Simulation summary

Si–N bond cleavage by aqueous OH⁻ in the silicon nitride cluster model Si(NH2)2(OH)-NH2, associative pathway, 3 additional explicit waters, etchant concentration 1 mol/L; r2SCAN-D4/SMD//B3LYP-D4 (remark: this method missed its lab check; the change with temperature is unreliable; ωB97M-V's Si-N barriers are far below those from measured etch rates); decadic logarithm of the Eyring–Polanyi rate per bond in s⁻¹ at 80 °C with etchant at 1 mol dm⁻³ 2.2
Si-C bond breaking by acid hydrolysis (H3O⁺, aqueous) in the SiF3-CH3 cluster model of a low-dielectric-constant organosilicate, no further explicit waters, etchant at 1 mol/L, direct path with no adduct; LC-ωPBE-D3(BJ)/SMD//B3LYP-D4 (remark: this method missed its lab check; the change with temperature is unreliable; with so few waters the separated reactants lie too high, so the etchant seems too reactive); decadic logarithm of the Eyring–Polanyi rate per bond in s⁻¹ at 80 °C with etchant at 1 mol dm⁻³ -15.8; decadic logarithm of the Eyring–Polanyi rate per bond in s⁻¹ at 160 °C with etchant at 1 mol dm⁻³ -11.6
aqueous cleavage of the Si-O bond of SiF2-O in the ring SiF2O(SiH2O)3 (a cluster model of SiO2) by HF2⁻, associative pathway, 3 additional explicit waters, etchant concentration 1 mol/L; r2SCAN-D4/SMD//B3LYP-D4 (remark: this method missed its lab check; the change with temperature is unreliable); decadic logarithm of the Eyring–Polanyi rate per bond in s⁻¹ at 80 °C with etchant at 1 mol dm⁻³ 8.4
hydrolytic B-O cleavage of B(OH)F-OSi(OH)3 (a cluster representing borosilicate glass) by liquid water, associative reaction in pure water with 3 more waters included explicitly; r2SCAN-D4/SMD//B3LYP-D4 (remark: this method missed its lab check; the change with temperature is unreliable); log10(k_Eyring/s⁻¹) per bond at 80 °C in pure water 7.8; log10(k_Eyring/s⁻¹) per bond at 160 °C in pure water 7.1
H3PO4-mediated Si–N bond cleavage in the SiF3-NHSiH3 cluster model of SiN_x in water, associative pathway, 3 additional explicit waters, etchant concentration 1 mol/L; ωB97M-V/C-PCM//B3LYP-D4 (remark: this method missed its lab check; the change with temperature is unreliable; ωB97M-V's Si-N barriers are far below those from measured etch rates); decadic logarithm of the Eyring–Polanyi rate per bond in s⁻¹ at 80 °C with etchant at 1 mol dm⁻³ 6.1; decadic logarithm of the Eyring–Polanyi rate per bond in s⁻¹ at 160 °C with etchant at 1 mol dm⁻³ 5.5
H2PO4⁻-mediated Si–O bond scission in the SiO2 model cluster Si(OH)3-OSi(OH)3 in water, associative pathway, 3 additional explicit waters, etchant concentration 1 mol/L; ωB97M-V/C-PCM//B3LYP-D4 (remark: this method missed its lab check; the change with temperature is unreliable); decadic logarithm of the Eyring–Polanyi rate per bond in s⁻¹ at 80 °C with etchant at 1 mol dm⁻³ 2.6; decadic logarithm of the Eyring–Polanyi rate per bond in s⁻¹ at 160 °C with etchant at 1 mol dm⁻³ 3.6
aqueous cleavage of the Si-O bond of Si(OH)3-OH by NH2OH (by its O), associative pathway, 3 additional explicit waters, etchant concentration 1 mol/L; PBE0-D3(BJ)/SMD//B3LYP-D4 (remark: this method missed its lab check; the change with temperature is unreliable); decadic logarithm of the Eyring–Polanyi rate per bond in s⁻¹ at 80 °C with etchant at 1 mol dm⁻³ 0.5
OH⁻-induced splitting of the Si–Si linkage in Si(OH)3-SiH3 (a molecular model of silicon) in water with N(CH3)4⁺ present, 1 M pre-complexed etchant, +3 explicit H2O, associative route; LC-ωPBE-D3(BJ)/SMD//B3LYP-D4 (remark: this method missed its lab check; the change with temperature is unreliable); lg(k/s⁻¹) per bond from Eyring theory at 80 °C and c(preassociated etchant) = 1 mol/L 4.8
B–O bond cleavage in B(OH)2-OSi(OH)3 (a borosilicate glass cluster model) by HF in aqueous solution, associative pathway, 3 additional explicit waters, etchant concentration 1 mol/L; r2SCAN-D4/SMD//B3LYP-D4 (remark: this method missed its lab check; the change with temperature is unreliable); decadic logarithm of the Eyring–Polanyi rate per bond in s⁻¹ at 80 °C with etchant at 1 mol dm⁻³ 5.2
NH2O⁻-mediated Si–O bond scission in the SiO2 model cluster Si(OSiH3)2(OH)-OSiH3 in water, associative pathway, 3 additional explicit waters, etchant concentration 1 mol/L; LC-ωPBE-D3(BJ)/SMD//B3LYP-D4 (remark: this method missed its lab check; the change with temperature is unreliable; B3LYP-D4 and ωB97M-V disagree, so the saddle may be misplaced; a lower path may exist); decadic logarithm of the Eyring–Polanyi rate per bond in s⁻¹ at 80 °C with etchant at 1 mol dm⁻³ 2.5
Ge–O bond scission in aqueous Ge(OH)3-OGe(OH)3, a molecular model of GeO2, by H2O with the aid of NH3, associative pathway, 3 additional explicit waters, etchant concentration 1 mol/L; PBE0-D3(BJ)/SMD//B3LYP-D4 (remark: this method missed its lab check; the change with temperature is unreliable); decadic logarithm of the Eyring–Polanyi rate per bond in s⁻¹ at 80 °C with etchant at 1 mol dm⁻³ 6.5
Si–N bond cleavage in Si(NHSiH3)2(OH)-NHSiH3 (a silicon nitride cluster model) by OH⁻ with N(CH3)4⁺ in aqueous solution, 1 M pre-complexed etchant, +3 explicit H2O, associative route; PBE0-D3(BJ)/SMD//B3LYP-D4 (remark: this method missed its lab check; the change with temperature is unreliable; ωB97M-V's Si-N barriers are far below those from measured etch rates); lg(k/s⁻¹) per bond from Eyring theory at 80 °C and c(preassociated etchant) = 1 mol/L 3.1
NH3-induced splitting of GeH2(SiH3)-SiH3 (SiGe model cluster) at its Ge–Si bond under aqueous conditions, 1 M etchant, +3 explicit H2O, direct reaction, no adduct formed; ωB97M-V/C-PCM//B3LYP-D4 (remark: this method missed its lab check; the change with temperature is unreliable; ωB97M-V's barriers for Ge and SiGe are far above those from measured etch rates); decadic logarithm of the Eyring–Polanyi rate per bond in s⁻¹ at 80 °C with etchant at 1 mol dm⁻³ -15.7
oxidative reaction of CH3C(O)OOH with the Ge–Ge linkage of GeH2F–GeH3 (a molecular model of germanium) in aqueous medium, stepwise oxidative pathway, 1 M etchant, 3 added explicit waters; r2SCAN-D4/SMD//B3LYP-D4 (remark: this method missed its lab check; the change with temperature is unreliable; ωB97M-V's barriers for Ge and SiGe are far above those from measured etch rates); decadic logarithm of the Eyring–Polanyi rate per bond in s⁻¹ at 80 °C with etchant at 1 mol dm⁻³ 0.9
aqueous acid etch step on an oxidized Ge nitride surface (cluster Ge(OH)3-NHGe(OH)3, Ge-N bond hydrolyzed with H3O⁺), associative pathway, 3 additional explicit waters, etchant concentration 1 mol/L; PBE0-D3(BJ)/SMD//B3LYP-D4 (remark: this method missed its lab check; the change with temperature is unreliable; a lower path may exist); decadic logarithm of the Eyring–Polanyi rate per bond in s⁻¹ at 80 °C with etchant at 1 mol dm⁻³ 5.6; decadic logarithm of the Eyring–Polanyi rate per bond in s⁻¹ at 160 °C with etchant at 1 mol dm⁻³ 4.7
aqueous cleavage of the Sn-O bond of Sn(CH3)(OH)2-OSn(OH)2CH3 (a cluster model of a tin-oxo resist) by water (helped by NH3), hydrolysis reaction, 3 additional explicit waters, etchant concentration 1 mol/L; PBE0-D3(BJ)/SMD//B3LYP-D4 (remark: this method missed its lab check; the change with temperature is unreliable; rough, as its top isn't a saddle; the metal has fewer neighbors than in many solids, so may react far more easily than its film; the metal may hold too few waters; ωB97M-V's barriers on metals are below measured ones; forms with a further bridge, which can be much lower, were left out); decadic logarithm of the Eyring–Polanyi rate per bond in s⁻¹ at 80 °C with etchant at 1 mol dm⁻³ 9.8
the aqueous cleavage of the Si-C bond of Si(OH)3-CH2NH2 (a cluster model of a low-k film, as made or after a plasma) by OH⁻, 3 further explicit waters, etchant at 1 mol/L, associative path; PBE0-D3(BJ)/SMD//B3LYP-D4 (remark: this method missed its lab check; the change with temperature is unreliable); decadic logarithm of the Eyring–Polanyi rate per bond in s⁻¹ at 80 °C with etchant at 1 mol dm⁻³ -3.2
Ti–O bond-breaking step in the wet etching of TiO2 (modeled by the Ti(OH)3-OTi(OH)3 cluster) by aqueous HO2⁻ with retention of the etchant's O–O bond, 1 M etchant, 3 more waters treated explicitly, bond from the metal to the incoming group forms first; r2SCAN-D4/SMD//B3LYP-D4 (remark: this method missed its lab check; the change with temperature is unreliable; the metal has fewer neighbors than in many solids, so may react far more easily than its film; the metal may hold too few waters; ωB97M-V's barriers on metals are below measured ones; forms with a further bridge, which can be much lower, were left out); decadic logarithm of the Eyring–Polanyi rate per bond in s⁻¹ at 80 °C with etchant at 1 mol dm⁻³ 5.0
Si-Si bond cleavage in Si(SiH3)(OH)F-SiH3 (a cluster model of silicon) by HF2⁻ in aqueous solution, associative pathway, 3 additional explicit waters, etchant concentration 1 mol/L; DLPNO-CCSD(T)/CBS//B3LYP-D4 plus ωB97M-V/SMD solvation (remark: this method missed its lab check; the change with temperature is unreliable); decadic logarithm of the Eyring–Polanyi rate per bond in s⁻¹ at 80 °C with etchant at 1 mol dm⁻³ 2.1
the aqueous cleavage of the Si-O bond of Si(OH)2F-OH by F⁻, 3 further explicit waters, etchant at 1 mol/L, associative path; LC-ωPBE-D3(BJ)/SMD//B3LYP-D4 (remark: this method missed its lab check; the change with temperature is unreliable); decadic logarithm of the Eyring–Polanyi rate per bond in s⁻¹ at 80 °C with etchant at 1 mol dm⁻³ -1.4
the aqueous cleavage of the Hf-N bond of Hf(OH)3-NHHf(OH)3 (a cluster model of the oxidised surface of a nitride of Hf) by HCl, 3 further explicit waters, etchant at 1 mol/L, its parts already together, a path on which the metal first binds the new group; r2SCAN-D4/SMD//B3LYP-D4 (remark: this method missed its lab check; the change with temperature is unreliable; the metal has fewer neighbors than in many solids, so may react far more easily than its film; the metal may hold too few waters; ωB97M-V's barriers on metals are below measured ones; forms with a further bridge, which can be much lower, were left out); lg(k/s⁻¹) per bond from Eyring theory at 80 °C and c(preassociated etchant) = 1 mol/L 4.4
the aqueous cleavage of the Si-O bond of SiF2-O in the ring SiF2O(SiH2O)4 (a cluster model of SiO2) by OH⁻, 3 further explicit waters, etchant at 1 mol/L, associative path; r2SCAN-D4/SMD//B3LYP-D4 (remark: this method missed its lab check; the change with temperature is unreliable); decadic logarithm of the Eyring–Polanyi rate per bond in s⁻¹ at 80 °C with etchant at 1 mol dm⁻³ 4.6
neutral aqueous hydrolysis of ZrF3–OZr(OH)3 (a cluster mimicking ZrO2) at the Zr–O bond, microsolvated by 3 additional waters, hydrolysis in pure water; PBE0-D3(BJ)/SMD//B3LYP-D4 (remark: this method missed its lab check; the change with temperature is unreliable; the metal has fewer neighbors than in many solids, so may react far more easily than its film; the metal may hold too few waters; ωB97M-V's barriers on metals are below measured ones; forms with a further bridge, which can be much lower, were left out); log10(k_Eyring/s⁻¹) per bond at 80 °C in pure water 5.6; log10(k_Eyring/s⁻¹) per bond at 160 °C in pure water 6.9
wet-etch step in which aqueous NH2O⁻ breaks the Si-H bond of the silicon model cluster SiH(SiH3)2-H, associative pathway, 3 additional explicit waters, etchant concentration 1 mol/L; r2SCAN-D4/SMD//B3LYP-D4 (remark: this method missed its lab check; the change with temperature is unreliable); decadic logarithm of the Eyring–Polanyi rate per bond in s⁻¹ at 80 °C with etchant at 1 mol dm⁻³ 2.2